With r2SCAN, we obtain for a (20-3)-oriented Tb3Co2Ge4 surface [C2/m] a vacuum work function of 3.6 eV. Calculations on a (20-1)-oriented Ti3VMo surface [C2/m] with r2SCAN yield a vacuum work function of 4.2 eV. Calculations on a (111)-oriented Hf2BN surface [Cmcm] with r2SCAN yield a vacuum work function of 3.2 eV. Calculations on the (130) facet of naldrettite (Pd2Sb) with r2SCAN yield a vacuum work function of 4.7 eV. Calculations on the (11-20) surface of NiAuIn2 [P-3m1] (no spin) with r2SCAN yield a vacuum work function of 4.3 eV. With r²SCAN+rVV10, we obtain for a (021)-oriented YPdGa2 surface [Cmcm] a vacuum work function of 3.6 eV. With r2SCAN, we obtain for a (10-13)-oriented HoZnIn surface [P6_3/mmc] a vacuum work function of 3.6 eV. With r2SCAN, we obtain for a (021)-oriented Zr2Ni6Cu surface [C2/m] (non-spin-polarized) a vacuum work function of 4.3 eV. With r²SCAN+rVV10, we obtain for the (100) surface of Y4Te5S [C2/m] a vacuum work function of 5.0 eV. With RPBE, we obtain for a (201)-oriented TlAs surface [C2/m] a vacuum work function of 3.4 eV. With r2SCAN, we obtain for a (110)-oriented W3Re surface [Fm-3m] a vacuum work function of 4.9 eV. With r2SCAN, we obtain for a (121)-oriented Er3Cu4Ge4 surface [Immm] a vacuum work function of 4.1 eV. Calculations on the (221) surface of L12 Mg3In [Pm-3m] with r2SCAN yield a vacuum work function of 3.8 eV. Calculations on a (101)-oriented BaRh3Si2 surface [Imma] with r2SCAN yield a vacuum work function of 2.9 eV. With PBEsol, we obtain for a (001)-oriented PrNb2Ir2 surface [I4/mmm] a vacuum work function of 3.1 eV. With r²SCAN+rVV10, we obtain for the (110) surface of EuO [Fm-3m] a vacuum work function of 2.1 eV. In the lab, EuO (Fm-3m) shows a work function of 1.8 eV.